Computed values

Task: estimate the r²SCAN on HSE06 geometries result for Br on O's site in monoclinic HfO2 (P21/c) (charge 0, spin 1/2, on the O site with 3 Hf at a mean 2.08 Å, about C1 symmetry).
Answer: net spin magnetization summed over all Br sites 0.01 electrons, net spin magnetization summed over all Hf sites 0.67 electrons and net spin magnetization summed over all O sites 0.32 electrons